HSE06+D3 run on TiPtSe4 (space group C2/m), two-dimensional crystal, 2-layer slab finished: average nearest-neighbor distance = 2.465 angstrom, thickness t measured between outermost atomic centres = 9.485 angstrom, mean spacing of neighbouring layers = 6.143 angstrom
DFT (r2SCAN) run on Heusler ScPd2Sn (space group Fm-3m), (110) surface, 11.5 Å film finished: average nearest-neighbor distance = 2.758 angstrom, slab thickness between the outermost nuclei = 9.379 angstrom, smallest interatomic separation = 2.692 angstrom
DFT (r2SCAN) run on Ba5Ca (110) (space group Amm2), 9.1 Å thick finished: average nearest-neighbor distance = 4.037 angstrom, slab thickness between the outermost nuclei = 8.270 angstrom, smallest interatomic separation = 3.847 angstrom
DFT (PBEsol) run on MgSc3Pd2, thin (110)-oriented layer, thickness of about 12 Å, with substitution of the outermost Mg by Zn finished: average nearest-neighbor distance = 2.752 angstrom, thickness t measured between outermost atomic centres = 9.463 angstrom, nearest-neighbour separation between a substitutional atom and the host film = 2.790 angstrom
DFT (PBEsol) run on NiSn, thin (11-20)-oriented layer, thickness of about 14 Å, with substitution of the outermost Sn by Sb finished: average nearest-neighbor distance = 2.528 angstrom, thickness t measured between outermost atomic centres = 11.81 angstrom, nearest-neighbour separation between a substitutional atom and the host film = 2.512 angstrom
DFT (r2SCAN) run on YRhIn (10-10) (space group P-62m), 12.8 Å thick finished: average nearest-neighbor distance = 2.802 angstrom, slab thickness between the outermost nuclei = 11.26 angstrom, smallest interatomic separation = 2.731 angstrom
DFT (r2SCAN) run on TiNi4Al5 (space group P4/mmm), (110) surface, 6.0 Å film finished: average nearest-neighbor distance = 2.458 angstrom, slab thickness between the outermost nuclei = 4.300 angstrom, smallest interatomic separation = 2.362 angstrom
DFT (r2SCAN) run on La3Fe2B2N3 (100) (space group I4/mmm), 3.6 Å thick finished: average nearest-neighbor distance = 1.911 angstrom, slab thickness between the outermost nuclei = 2.417 angstrom, smallest interatomic separation = 1.403 angstrom
DFT (r2SCAN) run on MgPd5Ag4 (101) (space group P4/mmm), 6.2 Å thick finished: average nearest-neighbor distance = 2.714 angstrom, slab thickness between the outermost nuclei = 5.995 angstrom, smallest interatomic separation = 2.643 angstrom
DFT (PBEsol) run on SrCu2As2, (100) film, about 11 Å thick (on the ordered crystal's own axes), with Pd for the outermost Cu finished: average nearest-neighbor distance = 2.571 angstrom, thickness t measured between outermost atomic centres = 8.925 angstrom, nearest-neighbour separation between a substitutional atom and the host film = 2.463 angstrom
DFT (r2SCAN) run on Sr2NiO3Cl (100) (space group P4/nmm), 5.7 Å thick finished: average nearest-neighbor distance = 2.213 angstrom, slab thickness between the outermost nuclei = 4.090 angstrom, smallest interatomic separation = 1.822 angstrom
DFT (PBEsol) run on GdCuGe (11-20) (space group P63/mmc), 8.4 Å thick finished: average nearest-neighbor distance = 2.554 angstrom, slab thickness between the outermost nuclei = 6.402 angstrom, smallest interatomic separation = 2.374 angstrom
HSE06+D3 run on titanium dichloride (space group C2/m), two-dimensional crystal, 2-layer slab finished: average nearest-neighbor distance = 2.432 angstrom, thickness t measured between outermost atomic centres = 9.977 angstrom, mean spacing of neighbouring layers = 6.463 angstrom
hybrid DFT (HSE06) run on InAl2NP2 (space group I-4m2), (100) surface, 9.4 Å film finished: average nearest-neighbor distance = 2.151 angstrom, slab thickness between the outermost nuclei = 8.183 angstrom, smallest interatomic separation = 1.857 angstrom
DFT (PBEsol) run on Hf4C3N, (110) film, about 11 Å thick ({100} on the underlying cubic axes), with Ge for the outermost C finished: average nearest-neighbor distance = 2.249 angstrom, thickness t measured between outermost atomic centres = 11.61 angstrom, nearest-neighbour separation between a substitutional atom and the host film = 2.571 angstrom
DFT (PBEsol) run on Co3PtNi2, (100) film, about 11 Å thick (on the ordered crystal's own axes), with Pd for the outermost Ni finished: average nearest-neighbor distance = 2.427 angstrom, thickness t measured between outermost atomic centres = 10.28 angstrom, nearest-neighbour separation between a substitutional atom and the host film = 2.499 angstrom
DFT (r2SCAN) run on MgWRh2 (110) (space group P4/mmm), 4.0 Å thick finished: average nearest-neighbor distance = 2.576 angstrom, slab thickness between the outermost nuclei = 2.240 angstrom, smallest interatomic separation = 2.503 angstrom
DFT (PBEsol) run on Sc2ZrIn, (100) film, about 13 Å thick ({110} on the underlying tetragonal axes), with Er for the outermost Sc finished: average nearest-neighbor distance = 3.052 angstrom, thickness t measured between outermost atomic centres = 11.68 angstrom, nearest-neighbour separation between a substitutional atom and the host film = 3.135 angstrom
DFT (PBEsol) run on BaInGa2Ge (100) (space group C2), 4.8 Å thick finished: average nearest-neighbor distance = 2.791 angstrom, slab thickness between the outermost nuclei = 3.201 angstrom, smallest interatomic separation = 2.552 angstrom
DFT (r2SCAN) run on Hf2Ta3 (001) (space group C2/m), 5.8 Å thick finished: average nearest-neighbor distance = 2.733 angstrom, slab thickness between the outermost nuclei = 4.961 angstrom, smallest interatomic separation = 2.593 angstrom
hybrid DFT (HSE06) run on Rb2AgNbS4 (space group Fddd), (010) surface, 10.1 Å film finished: average nearest-neighbor distance = 2.562 angstrom, slab thickness between the outermost nuclei = 9.319 angstrom, smallest interatomic separation = 2.267 angstrom
DFT (r2SCAN) run on CoCu3Sn6 (001) (space group P21/c), 4.6 Å thick finished: average nearest-neighbor distance = 2.524 angstrom, slab thickness between the outermost nuclei = 3.799 angstrom, smallest interatomic separation = 2.390 angstrom
DFT (r2SCAN) run on BaNiSn (001) (space group P213), 3.4 Å thick finished: average nearest-neighbor distance = 2.608 angstrom, slab thickness between the outermost nuclei = 1.951 angstrom, smallest interatomic separation = 2.433 angstrom
DFT (r2SCAN) run on PtPd2Ni4 (11-20) (space group R3m), 4.0 Å thick finished: average nearest-neighbor distance = 2.460 angstrom, slab thickness between the outermost nuclei = 2.692 angstrom, smallest interatomic separation = 2.235 angstrom
DFT (r2SCAN) run on LaCuGa (10-10) (space group P-62m), 18.2 Å thick finished: average nearest-neighbor distance = 2.784 angstrom, slab thickness between the outermost nuclei = 17.40 angstrom, smallest interatomic separation = 2.624 angstrom
DFT (PBEsol) run on IrRh4, (110) film, about 8 Å thick ({210} on the underlying cubic axes), with Pt for the outermost Rh finished: average nearest-neighbor distance = 2.617 angstrom, thickness t measured between outermost atomic centres = 7.443 angstrom, nearest-neighbour separation between a substitutional atom and the host film = 2.613 angstrom
DFT (r2SCAN) run on LiAgC2 (11-20) (space group P-6m2), 5.6 Å thick finished: average nearest-neighbor distance = 1.676 angstrom, slab thickness between the outermost nuclei = 3.885 angstrom, smallest interatomic separation = 1.240 angstrom
DFT (r2SCAN) run on Sc2MoGa5 (100) (space group I4mm), 12.3 Å thick finished: average nearest-neighbor distance = 2.626 angstrom, slab thickness between the outermost nuclei = 11.72 angstrom, smallest interatomic separation = 2.497 angstrom
DFT (r2SCAN) run on Ta2RuFe3 (10-10) (space group P63/mmc), 12.4 Å thick finished: average nearest-neighbor distance = 2.521 angstrom, slab thickness between the outermost nuclei = 11.46 angstrom, smallest interatomic separation = 2.279 angstrom
DFT (PBEsol) run on BaScTe3 (001) (space group C2/m), 8.1 Å thick finished: average nearest-neighbor distance = 2.839 angstrom, slab thickness between the outermost nuclei = 6.979 angstrom, smallest interatomic separation = 2.660 angstrom
r2SCAN+D3(BJ) run on V2Se3 (space group C2/m), sheet, 1 layer finished: average nearest-neighbor distance = 2.460 angstrom, thickness t measured between outermost atomic centres = 4.448 angstrom, lattice parameter a = 3.196 angstrom, b = 18.66 angstrom
DFT (PBEsol) run on silver ferrite, thin (001)-oriented layer, about 10 Å thick, orientation given in the ordered crystal's axes, with copper in place of the outermost silver finished: average nearest-neighbor distance = 1.907 angstrom, thickness t measured between outermost atomic centres = 8.114 angstrom, nearest-neighbour separation between a substitutional atom and the host film = 1.942 angstrom